Calculated properties

- In3Ga3AlAs7 in P1, neutral As-on-In antisite (site 2 of 3), 28-atom cell, from the pure elements: PBEsol defect formation energy 1.58 eV
- Sr2HfSnO6 in P2_1/c, neutral tin-on-strontium antisite, pure-element reservoirs, 40-atom supercell: LDA (remark: doubtful: it includes the strain energy of another functional's geometry) defect formation energy 5.01 eV
- CdHgZn3Te5 in Cm, neutral tellurium-site vacancy (site 2 of 5), pure-element reservoirs, 30-atom supercell: r²SCAN+D4 (remark: doubtful: the cell, or its vacuum, may be too small for this result) defect formation energy 1.95 eV
- PbCd7S8 in Amm2, neutral cadmium-site vacancy (site 3 of 4), pure-element reservoirs, 32-atom supercell: PBEsol+D3(BJ) (remark: doubtful: it includes the strain energy of another functional's geometry) defect formation energy 2.87 eV
- Ti2Nb3CN4 in P-6m2, neutral nitrogen-on-carbon antisite, pure-element reservoirs, 40-atom supercell: r2SCAN defect formation energy -2.47 eV
- YAgSeTe in Cmm2, neutral tellurium-on-selenium antisite, pure-element reservoirs, 32-atom supercell: PET-OMat-S+D3(BJ) (machine-learned potential) defect formation energy 0.67 eV
- AsP3 in R3, neutral P vacancy, 36-atom cell, As-rich: r²SCAN+rVV10 defect formation energy 1.99 eV
- Zr2Ti2Se5Te3 in P1, neutral zirconium-site vacancy (next to 4 Se and 2 Te), pure-element reservoirs, 36-atom supercell: LDA (remark: doubtful: it includes the strain energy of another functional's geometry) defect formation energy 5.12 eV
- PtTeSe4, neutral selenium-site vacancy (next to 2 Pt and 1 Te) in a sheet, pure-element reservoirs, 36-atom supercell: SG4 (remark: doubtful: it includes the strain energy of another functional's geometry) defect formation energy 1.35 eV
- Hf5Ge4 in P6_3/mcm, neutral hafnium-site vacancy (8-fold site), 36-atom supercell, Ge-rich conditions: MACE-MPA-0 (machine-learned potential) defect formation energy 0.79 eV
- TiNb2Sb in P4_2/mmc, neutral titanium-on-niobium antisite, pure-element reservoirs, 32-atom supercell: HSE06 (remark: doubtful: it includes the strain energy of another functional's geometry) defect formation energy 0.03 eV
- Ir5AuZn6 in Immm, neutral gold-on-iridium antisite (site 1 of 3), pure-element reservoirs, 24-atom supercell: HSE06 (remark: doubtful: it includes the strain energy of another functional's geometry) defect formation energy -0.34 eV
- Sc3NiGa3Si2 in P31m, neutral gallium-site vacancy, pure-element reservoirs, 27-atom supercell: PBEsol defect formation energy 1.55 eV
- Ta7Ir in Pm-3, neutral oxygen interstitial, 32-atom supercell, Ir-rich conditions: r2SCAN defect formation energy -2.29 eV
- Al2SSe2 in Imm2, neutral sulfur interstitial, pure-element reservoirs, 45-atom supercell: MACE-MPA-0 (machine-learned potential) defect formation energy 0.81 eV
- CaAuAl4Ge2 in R-3m, neutral germanium-site vacancy, pure-element reservoirs, 32-atom supercell: r²SCAN+SOC defect formation energy 2.16 eV
- In5GaP4Sb2 in C222, neutral phosphorus interstitial, pure-element reservoirs, 24-atom supercell: LDA (remark: doubtful: it includes the strain energy of another functional's geometry) defect formation energy 2.13 eV
- ordered Ba0.5Sr0.5Zn in R3m, neutral barium-site vacancy, pure-element reservoirs, 28-atom supercell: HSE06 (remark: doubtful: it includes the strain energy of another functional's geometry) defect formation energy 1.48 eV
- Ca6Zn5Sn in Immm, neutral zinc-site vacancy (site 2 of 3), pure-element reservoirs, 24-atom supercell: PET-MAD-S 1.6 (machine-learned potential) defect formation energy 0.73 eV
- cubic UNi2Sn, neutral tin-site vacancy, pure-element reservoirs, 32-atom supercell: vdW-DF2 (remark: doubtful: it includes the strain energy of another functional's geometry) defect formation energy 1.45 eV
- Ba2Au3Ga4Ge in P-4m2, neutral germanium-on-gold antisite (4-fold site), pure-element reservoirs, 30-atom supercell: HSE06 (remark: doubtful: it includes the strain energy of another functional's geometry) defect formation energy 0.21 eV
- Ag2Sn in P-62m, neutral Ag vacancy (13-fold site), 27-atom cell, Sn-rich: PBEsol defect formation energy 0.08 eV
- RuRhPtAl3 in Amm2, neutral Rh-on-Pt antisite, 24-atom cell, from the pure elements: PBEsol defect formation energy -0.16 eV
- Co5NiAgCu in P2, neutral silver-site vacancy, pure-element reservoirs, 32-atom supercell: MACE-MPA-0 (machine-learned potential) defect formation energy 0.44 eV